Simulation summary

We ran DFT-PBEsol on trigonal Nb5MoC3N3 (space group #156) and found that its heat of formation is -0.8 eV per atom.

When tetragonal CaCuTeF (space group #129) (+0.75% biaxial strain in the (001) plane) is calculated with vdW-DF3-opt2, the E_strain is 0.435 meV per atom and the mean biaxial stress (tension positive) is 0.675 GPa.

We ran DFT-r2SCAN on BaSeBr (space group Immm) and found that its hole effective mass mh* harmonically averaged over directions is 1.985 m0.

When tetragonal ordered Na0.5Li0.5GaTe2 (space group #82) is calculated with DFT-r2SCAN, the lowest zone-center optical phonon frequency (negative if imaginary) is 41.44 cm^-1.

When YLu3Zr2P6 (space group Amm2) (+1.5% biaxial strain in the (010) plane, other dimensions held) is calculated with DFT-PBEsol, the lowest zone-center optical phonon frequency (negative if imaginary) is 78.30 cm^-1.

We ran DFT-PBEsol on β-magnesium pyrovanadate (+0.8% uniaxial strain along [100]) and found that its calculated smallest valence-to-conduction band gap at the same k-point is 2.764 eV.

When cubic HfWGa4 (space group #216) is calculated with DFT (LDA), the heat of formation is 0.0 eV per atom.

When cubic TiMnRhSn (space group #216) (on the lattice of TiMnRhGe) is calculated with DFT-r2SCAN, the avg. NN distance rNN is 2.573 Å and the mean bond length between the Sn site and its 8 nearest neighbours is 2.573 Å.

When rhombohedral ordered Hg0.2Zn0.8S0.2Se0.8 (space group #160) (+1% biaxial strain in the (10-10) plane) is calculated with DFT-PBEsol, the E_strain is 1.514 meV per atom and the mean biaxial stress (tension positive) is 1.055 GPa.

We ran DFT-HSE06 on CaTe3 (space group Aea2) and found that its calculated band-gap energy is 0.4 eV.

When Mg2La2Ag2Si3Ge (space group C2) is calculated with DFT-r2SCAN, the electronic DOS in a window of about ±0.2 eV centered on the Fermi energy is 0.402 states/eV per atom.

When monoclinic SbSeCl (space group #12) is calculated with rVV10 (remark: without LO-TO splitting), the top zone-centre optical mode is 208 cm^-1.

When tetragonal ScGaAlN3 (space group #107) (+4.5% biaxial strain in the (110) plane, other dimensions held) is calculated with PET-MAD-S 1.6+D3(BJ) (machine-learned potential), the E_strain is 56.23 meV per atom and the mean biaxial stress (tension positive) is 17.98 GPa.

We ran rigid-ion Morse (force field) on monoclinic ordered MgZr0.5Ti0.5O3 (space group #12) and found that its lowest zone-center optical phonon frequency (negative if imaginary) is -98.89 cm^-1.

When orthorhombic Ir2NiCuAl4 (space group #65) is calculated with r²SCAN+rVV10, the electronic DOS in a window of about ±0.2 eV centered on the Fermi energy is 0.270 states/eV per atom.

We ran DFT-PBEsol on monoclinic MgCuZn (space group #6) and found that its calculated band-gap energy is 0.0 eV.